Calculated properties

When an O atom (bonded to 1 In, 1 Ga and 1 Zn; 2.65 Å from the defect) at interstitial H (charge -1; as H on metal; nearest metals Ga at 1.8 Å, In at 2.0 Å, Zn at 2.3 Å, Ga at 2.9 Å and In at 3.2 Å) in InGaZnO4 (amorphous) is calculated with r2SCAN meta-GGA (remark: such values missed their lab check; a learned potential made the glass; usually not the lowest form at this charge; includes a lasting rearrangement of the glass), the ¹⁷O quadrupole coupling C_Q (eQV_zz/h) is 5.49 MHz and the asymmetry parameter η of the electric field gradient tensor is 0.21.